| Formula | Symmetry | System | Theory | Remark | Result |
|---|---|---|---|---|---|
| H/4H-SiC(0001) at a coverage of one H on every surface Si site | - | etch step (*C)SiH3 + H(g) → *C• + SiH4(g) (H• breaking the last Si-C back bond, from the Si side; once the site has reacted with 2 H2), in-plane cell area of 0.98 nm² | rev-vdW-DF2//r²SCAN+rVV10 | r2SCAN+rVV10 missed its lab check on barriers; a lower path may exist; on the hexagonally stacked one of this polytype's two terraces; other bonds change too; semilocal DFT tends to lower or remove radicals' barriers | E$_{a}$ (from the adsorbed state) -0.03 eV; relative TS energy (separated reactants = 0) -0.11 eV; effective barrier (largest energy rise from an earlier to a later state along the pathway, including desorption) 0.28 eV |
| previously adsorbate-free (110) face of InP loaded with 4.1 HBr per square nanometer | - | cell area 1.47 nm² | r²SCAN+rVV10 | - | mean Bader charge per added bromine atom bonded to 1 In -0.54 e; average Br-In distance for added Br with 1 bonded In neighbors 2.503 angstrom |
| transition state for the gas-phase protolysis reaction SiH$_{4}$ + HCl → SiH$_{3}$Cl + H$_{2}$ | - | on the S = 0 spin surface | ωB97X-D3(BJ) | - | d(Si–H) of the breaking bond 1.71 angstrom; Si–H Mayer BO (bond being broken) 0.41; d(H–Cl) of the breaking bond 1.73 angstrom; H–Cl Mayer BO (bond being broken) 0.27; d(Si–Cl) of the forming bond 2.50 angstrom; Mayer bond order of the developing silicon–chlorine bond 0.56 |
| pair of neutral Si and Co atoms in vacuum | - | lowest state identified, spin-unrestricted SCF | scalar-relativistic MP2 | unlike r2SCAN's | net number of unpaired electrons at 0.45 Å 1 |
| (11-20)-plane 180° domain wall of wz-MgSe | - | armchair-type inversion domain boundary, (0001) biaxial strain +3% | r²SCAN+rVV10 | not checked against measurements | wall energy 71 mJ/m²; DW migration barrier (whole wall, one step) 67.4 mJ/m²; zero-barrier field for rigid domain-wall motion at 0 K 14 MV/cm; difference in polarization between the domains on either side of the wall 89.6 μC cm⁻² |
| CaSi2 | R-3m | 0.2 at.% excess Ca | r²SCAN + transition-state theory with r²SCAN vibrations | this method missed its lab check on diffusion in compounds; a lower path may exist; may not be converged with the cell's size | E$_{a}$(Si, ∥ c, 300 °C) for net transport, non-tracer 4.41 eV; log10 of the mass-transport (non-tracer) diffusion coefficient of Si along the c axis in cm²/s at 100 °C -61.4; log10 of the mass-transport (non-tracer) diffusion coefficient of Si along the c axis in cm²/s at 300 °C -40.2; log10 of the mass-transport (non-tracer) diffusion coefficient of Si along the c axis in cm²/s at 400 °C -34.6; c-axis diffusion prefactor D$_{0}$ for net mass transport of Si (non-tracer) 0.03 cm²/s; activation volume ΔV* of the net-transport diffusion coefficient of Si along c (not the tracer coefficient) -0.03 atomic volumes |
| Ti(C$_{2}$H$_{5}$)Br$_{3}$_ad → Ti(C$_{2}$H$_{4}$)Br$_{3}$_ad + H_ad on Al-terminated γ-TiAl (110) | - | - | harmonic transition-state theory on r²SCAN+rVV10//rev-vdW-DF2 | the same calculation in rev-vdW-DF2 missed its lab check on barriers; the slab's lower magnetic state isn't used; further bonds break past the saddle | log10(k$_{1}$/s⁻¹), forward step, T = 200 °C 3.7; log10(k$_{1}$/s⁻¹), forward step, T = 300 °C 5.3; log10(k$_{1}$/s⁻¹), forward step, T = 400 °C 6.5; log10 of the reverse rate coefficient in s⁻¹ per surface site at 300 °C, for unit coverages of the reacting species 5.2 |
| non-crystalline InGaZnO$_{4}$ | - | reaction In-O + H2O → In-OH + H-O of one molecule with one In-O bond, at one 2.27 Å bond picked as typical, with the attacked In bonded to 6 O, and the leaving O to 2 Ga, 1 Zn and 1 In at angles of 95°, 96° and 96° to the bond, at the transition state | r²SCAN+rVV10 | a learned potential made the glass; other bonds change too; the attacked bond doesn't fully break; a higher saddle may lie on the way | imaginary frequency (rest of the glass fixed) 771 1/cm; leaving-group distance d(In–O_lg) at the attacked In 2.18 angstrom; separation between the In under attack and the incoming molecule's O 2.69 angstrom; distance between the O of the molecule and the transferred H 1.24 angstrom; O(leaving)–H(transferred) distance 1.22 angstrom |
| Σ7 (0001) twist grain boundary in hcp Re | - | - | DFT-r2SCAN | not checked against measurements; the work of separation may be too high; may not be converged | work of separation per unit area 4.68 J/m^2 |
| activated complex for carbon diffusion into the (10-10) face of ruthenium | - | 1.4 carbon atoms nm⁻², on the path linking the energetically preferred surface and subsurface (to 2.15 Å depth) positions | rev-vdW-DF2 | - | largest atomic displacement in the host lattice 0.83 angstrom; host-lattice strain energy 1.70 eV |
| pair of neutral K and Co atoms in vacuum | - | lowest electronic state found, interaction energy divided by the bare nuclear Coulomb repulsion | scalar-relativistic r²SCAN | not checked against measurements | Coulomb screening function at an internuclear distance of 0.2 Å 0.262; Coulomb screening function at an internuclear distance of 0.25 Å 0.204; Coulomb screening function at an internuclear distance of 0.3 Å 0.158; Coulomb screening function at an internuclear distance of 0.35 Å 0.123; Coulomb screening function at an internuclear distance of 0.4 Å 0.0982; Coulomb screening function at an internuclear distance of 0.45 Å 0.0801 |
| Ti at the Cu/TiN coincidence interface (Cu(111) ∥ TiN(111), Ti-terminated) | - | solute on an Cu site 1.1 Å from the interface, one per 0.66 nm², 4:3 cell match, 30° rotation, TiN strain -2.4% and -2.4% | DFT-r2SCAN | not checked against measurements; an idealized interface, with no sites tried inside the TiN | dopant or impurity segregation energy, bulk Cu substitutional site as zero (negative if trapped) 0.06 eV |
| Rh | - | vacancy-assisted diffusion of substitutional Ru on Rh sites, path: the lowest for long-range travel | DFT-PBEsol | a rival form or path lies close; a doubtful electronic state; this method missed its lab check | migration barrier at a hydrostatic volumetric strain of -1.5% 2.438 eV; lowest migration barrier over all orientations under -2% biaxial strain in the (111) plane 2.437 eV; activation energy for migration in the most favorable orientation, uniaxially stressed along [100] to -1% strain 2.321 eV |
| amorphous In-Zn mixed oxide with a molar In-to-Zn ratio of 2:1 | - | O atom (neighbours Zn at 2.01 Å (which has 4 O), In at 2.17 Å (6 O), In at 2.18 Å (5 O), In at 2.32 Å (6 O); 2.54 Å from the defect) at interstitial H (charge 0; as H on metal; nearest metals Zn at 1.7 Å, In at 2.3 Å, Zn at 2.4 Å, Zn at 2.6 Å and In at 3.2 Å) | LAK on r²SCAN geometries | a learned potential made the glass; the structure isn't a minimum in HSE06; this form is never the stable one in HSE06 | s-channel spin population in the atom's projector augmented-wave sphere 0.004 electrons; p-orbital spin population in the atom's PAW sphere 0.126 electrons |
| gas-phase reaction BH2OH → BHO + H2 | - | - | RPBE//PBE0-D3(BJ) | not checked against measurements | reaction enthalpy at 298 K 26.6 kJ/mol |
| a-SiO$_{2}$ surface with an areal OH density of 4.1 × 10¹⁴ cm⁻² | - | reaction O-H* + AlMe3 → O-AlMe2* + CH4 (first ligand exchange), simulation cell of area 1.45 nm² | transition-state theory on HSE06-D3(BJ)//r²SCAN+rVV10 with a ωB97M-V cluster correction | r2SCAN+rVV10 missed its lab check on barriers; one patch of a glass that a learned potential made | log10(k$_{f}$/s⁻¹) at 100 °C starting from the adsorbed pre-reaction complex 10.1; log10(k$_{f}$/s⁻¹) at 200 °C starting from the adsorbed pre-reaction complex 10.7; log10(k$_{f}$/s⁻¹) at 300 °C starting from the adsorbed pre-reaction complex 11.1; log10(k$_{f}$/s⁻¹) at 400 °C starting from the adsorbed pre-reaction complex 11.4 |
| gaseous dmp | - | name: 3-dimethylaminopropyl radical | binary-encounter-Bethe (BEB) theory on Hartree-Fock orbitals with an ωB97M-V threshold | - | maximum total electron-impact ionization cross section 15.4 Å² |
| zinc-blende AlP | F-43m | H interstitial defect, q = +1, defect density 1×10²⁰ cm⁻³, without phonon-carrier scattering | r²SCAN + T-matrix and Boltzmann transport | this method missed its lab check on dopants that give free carriers; the defect's scattering is probably a little low; rough, as an atom is too loosely held to be harmonic | lattice thermal conductivity at 300 K with defect scattering from force-constant changes only (defect mass neglected) 39.5 W/(m K) |
| the gas-phase reaction AlH2(NH2) → AlH2 + NH2 | - | - | a collision-limit estimate on ωB97M(2)//PBE0-D3(BJ) | not checked against measurements | log₁₀ of the upper-bound high-pressure-limit rate coefficient in s⁻¹ at 200 °C -32.9; log₁₀ of the upper-bound high-pressure-limit rate coefficient in s⁻¹ at 300 °C -24.0; log₁₀ of the upper-bound high-pressure-limit rate coefficient in s⁻¹ at 400 °C -17.8 |
| random zinc-blende Zn0.833Mg0.167Se alloy | - | - | DFT-r2SCAN | - | lattice parameter a 5.714 angstrom; average Mg-Se bond length 2.550 angstrom; average Se-Zn bond length 2.460 angstrom |
| AlN | P6$_{3}$mc | ordered alloy formed by replacing 1 out of every 6 Al atoms with Ga, WZ structure, P31m Al$_{5}$GaN$_{6}$ cell, charge state q = 0, tension ∥ [0001], other σ$_{ij}$ = 0 | DFT-r2SCAN | - | lateral strain in the [2-1-10] direction at 1% elongation -0.2 %; lateral strain in the [2-1-10] direction at 2.5% elongation -0.4 %; lateral strain in the [2-1-10] direction at 5% elongation -0.8 %; lateral strain in the [2-1-10] direction at 7.5% elongation -1.0 %; lateral strain in the [2-1-10] direction at 10% elongation -1.2 %; lateral strain in the [2-1-10] direction at 12.5% elongation -1.3 % |
| process NbBr$_{3}$(g) + e⁻ → NbBr$_{2}$(g) + Br⁺(g) + 2e⁻ | - | - | CCSD(T)//ωB97X-D3(BJ) | not checked against measurements | thermodynamic threshold energy at 0 K 15.28 eV |
| fluorinated rutile SnO2(110), with 9.3 F per nm² | - | reaction SnCl4* → Sn vacancy + SnCl4(g) at a top Sn atom (originally bonded to 5 O and 1 F), 1.29 nm² cell | RPBE//r²SCAN+rVV10 | not checked against measurements; a state may be metastable; sensitive to the slab's thickness; the last uptake includes an O atom's return to its site | energy required for desorption of the etch product -0.46 eV |
| gas-phase reaction NbF4(OH) → NbF4 + OH | - | - | CCSD(T)//PBE0-D3(BJ) | not checked against measurements | DH_298 (bond dissociation enthalpy) 418.7 kJ/mol |
| pair of neutral V and Pd atoms in vacuum | - | lowest-lying state found, taken as positive with the positive pole at Pd | scalar-relativistic r²SCAN | - | μ(R = 0.25 Å) 0.12 D; μ(R = 0.3 Å) 0.99 D; μ(R = 0.35 Å) 0.88 D; μ(R = 0.4 Å) 0.87 D; μ(R = 0.45 Å) 1.19 D; μ(R = 0.5 Å) 2.09 D |
| monoclinic HfO2 | P21/c | Be migration by the interstitial mechanism, path: the lowest for long-range travel along one line, charge +2 | DFT-HSE06 | a rival form or path lies close; not checked against measurements | lowest principal value of the elastic dipole difference, saddle point minus orientation-averaged ground state (positive = expansive) -5.6 eV; intermediate principal value of the saddle-point elastic dipole tensor relative to the orientation-averaged ground state (positive = expansive) 2.9 eV; highest principal value of the activation elastic dipole tensor (saddle point minus orientation-averaged ground state, positive for expansion) 9.9 eV |
| coplanar Mo_Te–V_Te defect pair in 2D 2H-MoTe$_{2}$ (free-standing monolayer) | - | - | rev-vdW-DF2 | - | ground-state charge for electron chemical potential at midgap 0.00 e |
| Si–C bond oxidation by H$_{2}$SO$_{5}$ in aqueous solution for the Si(OSiH$_{3}$)$_{3}$-CH$_{3}$ cluster model of low-k organosilicate glass | - | 3 additional explicit water molecules, 1 M preassociated etchant, stepwise oxidation | r²SCAN-D4/SMD//B3LYP-D4 | this method missed its lab check | G$_{rel}$ of the reactant complex (RC) at 25 °C, with the infinitely separated reactants set to zero 28.6 kJ/mol; free energy of TS1 with respect to the isolated reactants at 25 °C (Si–O formation with 2 H transfers) 111.6 kJ/mol; G(adduct intermediate) − G(separated reactants) at 25 °C 105.4 kJ/mol; Gibbs energy of the second transition state relative to the separated reactants (C-O forms, Si-C breaks, O-O breaks and H transfer, 25 °C) 120.6 kJ/mol; ΔG of the product complex vs. separated reactants (25 °C) -305.7 kJ/mol |
| atomic Br on W(110) | - | - | rev-vdW-DF2 | - | shortest Br–W bond length between adsorbate and surface 2.64 angstrom |
| reaction Co(iPr-dad)* → Co* + iPr-dad* on Si-terminated CoSi2(111) | - | iPr-dad: 1,4-diisopropyl-1,4-diazabutadiene | harmonic transition-state theory on r²SCAN+rVV10//rev-vdW-DF2 | the same calculation in rev-vdW-DF2 missed its lab check on barriers; the saddle has no imaginary mode on a rigid slab; the surface itself rearranges; a much lower path may exist; DFT didn't follow the whole path | log10(k$_{1}$/s⁻¹), forward step, T = 200 °C -4.9; log10(k$_{1}$/s⁻¹), forward step, T = 300 °C -1.8; log10(k$_{1}$/s⁻¹), forward step, T = 400 °C 0.4; log10 of the reverse rate coefficient in s⁻¹ per surface site at 300 °C, for unit coverages of the reacting species -4.0 |
| Pca2_1 Hf$_{0.5}$Zr$_{0.5}$O$_{2}$:(Y,Ga) with 6.25% Y and 6.25% Ga on the cation sublattice and 3.12% charge-compensating V_O on the O sublattice | - | fully relaxed, one Hf$_{14}$Zr$_{14}$Y$_{2}$Ga$_{2}$O$_{62}$ SQS, uniform switching through the tetragonal P4_2/nmc structure | r²SCAN+rVV10 | not checked against measurements; the tetragonal structure is distorted | energy barrier for polarization reversal 44.6 meV per formula unit; energy difference between the reversed and initial states at fixed dopant positions 42.1 meV per formula unit; P$_{sp}$ (half the switching charge along c) 39.5 μC cm⁻² |
| Si | - | Nb interstitial defect, spin state with total moment 2 μB for defect charge +1 and 1 μB for defect charge 0 | DD-r²SCAN | - | total mass-weighted distortion ΔQ (+1/0) 1.03 amu^½ Å; largest atomic displacement between the +1 and 0 charge states 0.07 angstrom |